First-principles data

We ran r2SCAN molecular dynamics on the recoil ejection of F from the surface of HF-treated Si(111) (starting termination of one H per top Si, uptake of 3.5 HF per nm²) (kick along the outward normal to the F atom, which has 1 F-Si bond to the surface and lies 0.28 Å below the highest atom, 1.15 nm² cell at 0 K, one trajectory after a recoil of 4.66 eV, the departing fragment being the kicked atoms with any ligands that hung on them, less any that have broken away) (remark: may be off, as the trajectory didn't conserve energy well) and found that its normal kinetic energy of the departing fragment at 8.06 fs is 3.73 eV, its normal kinetic energy of the departing fragment at 17.01 fs is 1.99 eV, its normal kinetic energy of the departing fragment at 36.51 fs is 0.11 eV, its normal kinetic energy of the departing fragment at 56.01 fs is 0.80 eV, its normal kinetic energy of the departing fragment at 146.01 fs is 0.06 eV and its normal kinetic energy of the departing fragment at 285.51 fs is 0.50 eV. We ran PBEsol ΔSCF on HSE06+D3(BJ) geometries on an O atom (bonded to 3 Si at 1.76 to 1.80 Å; 4.4 Å from the defect's centre; 5.5 Å into the amorphous SiO2 from the interface) at an O vacancy (charge +2; 1.8 Å into the amorphous SiO2 from the interface) in a stack of a-SiO2/ML-MoS2 (remark: atoms' shifts narrowly missed their lab check; one small model of the interface; includes a wider rearrangement of the stack) and found that its O 1s core-level shift relative to the same atom in the defect-free structure is 3.15 eV, its initial-state contribution to the O 1s core-level shift relative to the same atom without the defect is 3.65 eV and its final-state term of ΔEB(O 1s) relative to the same atom in the defect-free model is -0.50 eV. We ran HSE06 on r2SCAN geometries on a Ga atom (bonded to 4 O; 2.94 Å from the defect) at interstitial H (charge -1; as H on metal; nearest metals Ga at 1.7 Å, In at 1.9 Å, In at 2.4 Å, Ga at 2.9 Å and Ga at 3.4 Å) in amorphous oxide of In and Ga in the atomic ratio 1:2 (remark: such values missed their lab check; a learned potential made the glass; usually not the lowest form at this charge; the sign means little, as η is near 1) and found that its ⁷¹Ga NMR quadrupolar coupling parameter C_Q is 10.2 MHz. We ran HSE06 on the S-S pair (S_O–S_O) in O1 Zn1 (charge +1, spin 1/2, about Cs symmetry, nucleus: Zn with 3 O at 1.94 to 1.95 Å and 1 S at 2.29 Å, 2.29 Å from the atom with the most spin, mean of 2 alike) (remark: this charge is never the stable one; the isotropic part lacks core polarization) and found that its isotropic hyperfine coupling constant of ⁶⁷Zn is -5.89 MHz and its axial component (A∥ − A_iso)/2 of the ⁶⁷Zn hyperfine tensor is -0.52 MHz. When Au substituting for Zr (Au_Zr) in baddeleyite (ZrO2) (charge +2, spin 1/2, about C1 symmetry, nucleus: O with 1 Au at 2.01 Å and 2 Zr at 2.18 to 2.26 Å, 2.64 Å from the atom with the most spin) is calculated with DD-PBE0 on HSE06 geometries, the Fermi contact hyperfine coupling a_iso of ¹⁷O is -5.70 MHz, the electron–nuclear dipolar coupling constant T for ¹⁷O (A∥ = A_iso + 2T) is -7.07 MHz, the ¹⁷O NQCC is -11.0 MHz and the net unpaired spin inside the atomic Voronoi polyhedron is 0.040 electrons. We ran optB88-vdW//rev-vdW-DF2 on HI* dissociation into H* and I* on Cl-covered Mo(110) (8.9 Cl atoms nm⁻²) (periodic surface cell of 1.12 square nanometres) (remark: not checked against measurements; the layer rearranges into a higher form than its reference, and a lower one may exist) and found that its reaction energy for separately adsorbed reactants and products is -0.56 eV. We ran r2SCAN on HSE06 geometries on the C-C pair (C_Si–C_i) in 4H-SiC (4H polytype, charge -1, spin 1/2, on the quasi-cubic site of Si, about Cs symmetry, nucleus: Si with 4 C at 1.88 Å, 2.72 Å from the atom with the most spin, mean of 2 alike) and found that its net unpaired spin inside the atomic Voronoi polyhedron is 0.030 electrons. We ran r2SCAN+rVV10 on SiHCl3 on the Ti-ended clean TiN(111) slab (molecular adsorption, coverage 1.08 nm⁻²) (remark: the slab's magnetism is unchecked; the slab's magnetism is probably much exaggerated; at best metastable, as a reacted form is lower in r2SCAN+rVV10) and found that its net atoms-in-molecules (Bader) charge on the adsorbate is -0.33 e, its change in surface work function due to the adsorbate is -1.23 eV and its absolute Hirshfeld spin moment of the adsorbate is 0.38 μ_B. When an In atom (bonded to 6 O; 3.73 Å from the defect) at an O vacancy holding one H (charge -1; as H on metal; the missing O was bonded to 3 In and 1 Ga; nearest metals Ga at 1.9 Å, In at 2.4 Å, In at 2.6 Å, In at 2.7 Å and In at 3.1 Å) in amorphous oxide of In and Ga in the atomic ratio 1:1 is calculated with LAK on r2SCAN geometries (remark: such values missed their lab check, which had only other elements; a learned potential made the glass; it may ionize in a larger cell; metals trap two of the electrons, and in HSE06 such forms are almost never as stable as charge +1; includes a lasting rearrangement of the glass), the ¹¹⁵In quadrupolar coupling constant C_Q is 233 MHz. We ran HSE06-D3(BJ)//r2SCAN+rVV10 on the ligand transfer F* + AlCl(CH3)2 → CH3* + AlFCl(CH3), which hands CH3 to a top Ga atom (originally bonded to 3 F and 2 O; already with 2 CH3 in place of as many F; already 2.8 Å from its original site) on fluorinated β-Ga2O3(010), with 11.6 F per nm² (1.37 nm² cell) (remark: not checked against measurements; other bonds change too; the surface is metastable, as it has a lower form) and found that its reaction energy from the separated reactants to the separated products is -0.43 eV. When a C atom (in C8H24N4Ta; bonded to 3 H and N; one of 8 alike) of the adsorbed product of the step Ge-H* + Ta(NMe2)5 → Ge-Ta(NMe2)4* + HNMe2 on H-terminated Ge(100)-(2×1) (one H per dimer atom) (0.78 nm⁻² coverage) is calculated with r2SCAN ΔSCF on r2SCAN+rVV10 geometries (remark: not checked against measurements; the product may have lower forms), the ΔEb C 1s relative to C bonded to 3 H and N in PDMAT vapor is 0.24 eV, the initial-state part of the C 1s shift (relative to C bonded to 3 H and N in gaseous Ta(NMe2)5) is 1.47 eV and the final-state (screening) part of the C 1s shift (relative to C bonded to 3 H and N in gaseous Ta(NMe2)5) is -1.23 eV. We ran rev-vdW-DF2 on a single Zn adatom on bare α-Al2O3(0001) (remark: the same calculation in r2SCAN+rVV10 missed its lab check on metal adatoms) and found that its energy of adsorption from the free atom (negative for stable adsorption) is -0.314 eV. When gaseous TiH(iPr)3 (name: hydridotriisopropyltitanium) is calculated with ωB97M-V//ωB97X-D3(BJ) (remark: not checked against measurements), the ionisation energy (vertical) is 8.31 eV, the first adiabatic ionization energy (cation relaxes to a rearranged structure) is 5.57 eV, the vertical electron affinity EA_v is 0.42 eV, the EA_adiab is 0.99 eV and the vertical detachment energy of the anion is 1.27 eV. When one triplet O2 molecule in non-crystalline Ta2O5 (at rest in the lowest-energy site of one cell, centered 2.5 Å from the nearest atom of the pristine glass, shortest O–O contact 2.65 Å) is calculated with r2SCAN+rVV10 (remark: a learned potential made the glass; the search can miss sites where the gas takes an electron or reacts), the guest harm. vib. freq. (highest, glass fixed) is 1620 cm-1, the 2nd highest harmonic vibrational wavenumber of the guest in the rigid glass is 210 cm-1, the 3rd highest harmonic frequency of the guest (host atoms fixed) is 170 cm-1, the harmonic vibrational frequency of the guest's 4th highest mode with the glass atoms frozen is 120 cm-1, the harmonic vibrational frequency of the guest's 5th highest mode with the glass atoms frozen is 90 cm-1 and the harmonic vibrational frequency of the guest's 6th highest mode with the glass atoms frozen is 50 cm-1. When the aqueous conversion of [Cr(NO3)(OH)(H2O)4]⁺ (octahedral, quartet, ligand bound by 1 O) to [Cr(NO3)(OH)(H2O)3]⁺ (octahedral, quartet, ligand bound by 2 O) (balanced by liquid water; ligand, in any protonation state: nitrate) is calculated with r2SCAN-D4/SMD//B3LYP-D4 with no outer waters (remark: not checked against measurements; a structure keeps a stray imaginary mode), the ΔG⦵ at 25 °C is 13.4 kJ/mol. We ran DD-r2SCAN on the Zn-vacancy pair (Zn_Ga–V_Ga) in Ga1 In1 O4 Zn1 [P2/m] (ordered cations, spin moment of 4 μB in the +2 charge state and 3 μB in the +1 charge state) (remark: the same atoms are lower as another defect; the carrier changes its orbital on the way; from an extrapolated curve; such barriers missed their lab check, and real ones can be far lower) and found that its classical electron trapping barrier from configuration-coordinate potential energy curves, defect charge +2 before capture is 0.74 eV and its Eb,p (classical, CC diagram, q = +1 before capture) is 0.01 eV. When a Ga atom (bonded to 4 O; to 5 O without the defect; 3.19 Å from the defect) at interstitial H (charge -1; as a hydroxyl; nearest metals In at 2.4 Å, In at 2.5 Å, In at 2.7 Å, In at 2.9 Å and Ga at 3.2 Å) in amorphous 10:1:1 indium-gallium-zinc oxide is calculated with LAK on r2SCAN geometries (remark: such values missed their lab check; a learned potential made the glass; it may ionize in a larger cell; metals trap two of the electrons, and in HSE06 such forms are almost never as stable as charge +1; includes a lasting rearrangement of the glass), the ⁷¹Ga NMR quadrupolar coupling parameter C_Q is 29.3 MHz. We ran r2SCAN on PBEsol geometries on Ti60B15N25 (amorphous) (generated by melt quenching) (remark: some light atoms bonded to each other; a learned potential made the glass) and found that its N(EF) is 0.56 states/(eV atom). When a C atom (in C6H8Ir; bonded to H, 2 C and Ir; one of 4 alike) of the adsorbed product of the step O-H* + Ir(MeCp)(chd) → O-Ir(chd)* + MeCpH (chd = 1,3-cyclohexadiene) on α-cristobalite SiO2(101) with 4.9 single silanols per nm² (coverage 0.61 per nm²) is calculated with r2SCAN+rVV10 (remark: the product may have lower forms), the C-H bond distance is 1.09 Å, the minimum C–C bond length is 1.44 Å, the longest C-C bond distance is 1.51 Å, the C-Ir bond distance is 2.07 Å and the Δz above the uppermost heavy atom of the adsorbate-free surface is 2.5 Å. We ran HISS on Fe substituting for Hf (Fe_Hf) in hafnon (HfSiO4) (total spin moment of 5 μB in the -1 charge state and 4 μB in the -2 charge state) (remark: such values missed their lab check) and found that its Eem for electron capture at q = -1 (vertical, if radiative) is 2.91 eV, its E_abs for electron photoemission to the conduction band from q = -2 (vertical) is 4.91 eV, its Eem for hole capture at q = -2 (vertical, if radiative) is 3.30 eV and its optical ionization energy (vertical) for hole detrapping from charge -1 is 5.30 eV. We ran rev-vdW-DF2 on Mo(CH3NCH2)* on Si-terminated Mo3Si(110) precovered with 17.7 Si*/nm² (periodic surface cell of 1.35 square nanometres) (remark: this method missed its lab check on clean surfaces; the surface itself rearranges; the search may have missed a lower arrangement of the layer) and found that its formation energy taking Mo(s), CH4(g), NH3(g) and H2(g) as the reference states is 1.51 eV and its coverage-induced change in adsorption energy from the clean surface (positive if weaker) is -0.65 eV. We ran DD-r2SCAN on the Ca-Be pair (Ca_Ga–Be_i) in Ga1 N1 (lowest formation energy configuration for each q) (remark: not checked against measurements) and found that its trace of the relaxation volume tensor for q = +1, EF at the VBM is 16.6 Å^3, its Ω_rel for q = +1 with EF at the conduction-band minimum is 22.7 Å^3, its sensitivity of the defect formation energy to biaxial tensile strain in the (001) plane, charge state +1, electron chemical potential at the VBM is -359 meV/%, its dE_f/dε for uniaxial stress ∥ [100] (ε > 0 in tension, q = +1, EF = E_VBM, min. over orientations) is -141 meV/% and its formation energy change per unit tensile strain under [100] uniaxial stress, highest value over orientations, q = +1, EF at the valence band maximum is -81 meV/%. When Ge at the coincidence interface of Mo(110) with bcc Ta(110) (one solute atom per 0.63 nm², matched at 9:8 surface cells, rotated by 19.5°, Ta strained by 1.1% and 1.1%) is calculated with PBEsol (remark: not checked against measurements; an idealized interface, with no sites tried inside the Ta; an atom of the conductor has entered the other material), the energy change on moving the solute from a substitutional site in bulk Mo to the most stable segregation site is -0.74 eV. We ran PBEsol on C-doped SrZrO3 perovskite (1 C replacing Zr per 8 f.u.) (at zero stress, P1 phase, pseudocubic a ≤ b ≤ c, monodomain, 0 K, strain held fixed) (remark: not checked against measurements) and found that its large-signal permittivity along c over ±1 MV/cm is 29.9, its field-induced polarisation along c at 1 MV/cm, stiffer sense is 2.50 μC/cm2, its U_stored (1 MV/cm, E ∥ c, stiffer polarity) is 1.24 J/cm³, its ΔPc at 1 MV/cm (E ∥ c, softer sense) is 2.62 μC/cm2 and its U_stored (E = 1 MV/cm, E ∥ c, softer polarity) is 1.31 J/cm³. We ran r2SCAN+rVV10 on an N atom (bonded to 2 C and Hf; one of 2 alike) of intact adsorbed HfCp(NMe2)3 on fluorinated (-111) face of monoclinic-phase HfO2 carrying 18.3 fluorine atoms per square nanometer (0.76 nm⁻² coverage) (remark: the surface is metastable, as it has a lower form; a bond of the surface opens) and found that its N-C bond distance is 1.45 Å, its N-Hf bond distance is 2.02 Å and its Δz above the uppermost heavy atom of the adsorbate-free surface is 2.7 Å. We ran r2SCAN-D4//ωB97X-D3(BJ) on the gas-phase abstraction (η6-ethylbenzene)(η4-1,3-butadiene)ruthenium + NH2 → Ru(cyclo[C(CH2CH2)CHCHCHCHCH])(CH2CHCHCH2) + NH3 (PhEt: ethylbenzene) (remark: the same calculation in ωB97M-V missed its lab check on transition metals' reaction enthalpies) and found that its heat of reaction ΔH at 298 K is -28.1 kJ/mol. When the band of the bend of OH bonded to two Ir (2 modes per cell) at the reacting site before the step OH* → O* + H* (earlier: OH is adsorbed alone) on uncovered (111) face of iridium (slab model with a cell area of 1.0 nm²) is calculated with r2SCAN+rVV10 (remark: such values missed their lab check in r2SCAN+rVV10), the intensity-weighted band center in the harmonic approximation is 743 cm-1 and the harmonic band position after H → D exchange is 550 cm-1. We ran r2SCAN on HSE06 geometries on Be on Al's site next to Y on Al's site in wurtzite AlN [P63mc] (charge 0, spin 1/2, about C1 symmetry, nucleus: Be with 4 N at 1.79 to 1.83 Å, part of the defect, 1.83 Å from the atom with the most spin) and found that its ⁹Be isotropic hyperfine interaction constant a is 5.03 MHz, its axial hyperfine constant (A∥ − a_iso)/2 of the ⁹Be nucleus is -0.71 MHz, its e²qQ/h (⁹Be) is 0.54 MHz and its net unpaired spin inside the atomic Voronoi polyhedron is -0.005 electrons. When the reaction SiH3N(CH3)2* → SiH2N(CH3)2* + H* on Si-terminated IrSi(011) (axes b < a < c) precovered with 3.8 N(CH3)2 per nm² (1.57 nm² cell) is calculated with harmonic transition-state theory on optB88-vdW//rev-vdW-DF2 (remark: the same calculation in rev-vdW-DF2 missed its lab check on clean surfaces' barriers; the layer rearranges into a higher form than its reference, and a lower one may exist; it may split as it lands; may be too fast, as any rise to the separated fragments isn't counted), the log10 k_fwd (s⁻¹) at 200 °C is 10.0, the log10 k_fwd (s⁻¹) at 300 °C is 10.4 and the log10 k_fwd (s⁻¹) at 400 °C is 10.8. We ran harmonic transition-state theory on optB88-vdW//rev-vdW-DF2 on the reaction CoCp2* → Co(Cp)* + (Cp)* on Co/Si-terminated CoSi(100) precovered with 1.9 (Cp) per nm² (periodic surface cell of 1.56 square nanometres) (remark: the same calculation in rev-vdW-DF2 missed its lab check on clean surfaces' barriers; a lower path may have been missed; DFT didn't follow the whole path; may be too fast, as any rise to the separated fragments isn't counted) and found that its log10 k_fwd (s⁻¹) at 200 °C is -5.3, its log10 k_fwd (s⁻¹) at 300 °C is -2.3, its log10 k_fwd (s⁻¹) at 400 °C is -0.1 and its log10(reaction probability per collision from the gas) at 300 °C, site blocking by the layer ignored is -8.3. When GaP (space group F-43m) doped with 7.7×10²⁰ cm⁻³ B occupying 3.12% of the Ga sublattice (non-SOC calculation, ordered array of neutral impurities, host at its undoped r2SCAN lattice constants) is calculated with HSE06 on r2SCAN geometries (remark: not checked against measurements), the energy shift of the top of the valence band on doping, with the cores of the host atoms lined up is 0.003 eV, the Bloch spectral weight of the VB edge is 98 %, the percentage contribution of boron to the valence band maximum (VBM) is 0.4 %, the dopant-induced CB edge shift (host-core reference) is -0.031 eV, the spectral weight retained by the conduction band edge is 93 % and the proportion of the CBM wavefunction residing on B is 2.5 %. We ran HSE06 on the B-C pair (B_Si–C_Si) in beta-Si3N4 (net magnetization 2 μB (q = +1), 1 μB (q = 0), metastable geometry for q = 0) (remark: such barriers missed their lab check, and real ones can be far lower) and found that its Eb,p (classical, CC diagram, q = 0 before capture) is 0.00 eV and its Marcus-theory energy barrier to hole capture, initial charge 0 is 0.00 eV.